First-principles data

BaSn0.75Ge0.25O3/Ba0.5Sr0.5Zr0.25Hf0.75O3 on Ba0.5Sr0.5Zr0.25Hf0.75O3(001) by a dielectric-dependent hybrid + spin-orbit coupling (remark: this method failed a lab check: barrier for electrons) => CBO (second layer − the first layer) 3.423 eV
rhombohedral RbLaS2(0001) on a trigonal Si3N4(10-10) substrate by r2SCAN+rVV10 => work of separation 1.44 J/m², shortest film–substrate distance 2.18 Å, interfacial dipole shift -4.67 eV
interface of BaxSr1−xHfO3 (x = 0.5) with BaxCa1−xZrO3 (x = 0.5) (substrate: Ba0.5Pb0.5Zr0.5Ti0.5O3(001)) by a dielectric-dependent hybrid + spin-orbit coupling (remark: this method failed a lab check: barrier for electrons) => CBO (second layer − the first layer) -0.478 eV
C15 MgCu2(110) on an orthorhombic Sb2Se3(100) substrate by r2SCAN+rVV10 => shortest film–substrate distance 2.36 Å, interfacial dipole shift -0.50 eV
2L-CrCuP2Se6 by r2SCAN+rVV10 (remark: this method failed a lab check: work of separation) => work of separation 0.27 J/m²
tetragonal CuGaSe2(110)/zinc-blende BeTe(110) heterojunction by r2SCAN+rVV10 (remark: this method missed its lab check) => CBO (film − the substrate) -1.34 eV
interface of AlN with AlxGa1−xN (x = 0.6875) (substrate: Al0.6875Ga0.3125N(0001)) by HSE06 + spin-orbit coupling (remark: this method failed a lab check: barrier for holes) => VBO (first layer − the second layer) -0.154 eV
Pm-3m RbAu(110) on Cmc21 BaMgF4(010) by r2SCAN+rVV10 with HSE06 band edges => VBO (film − the substrate) 6.51 eV, CBO (film − the substrate) -2.77 eV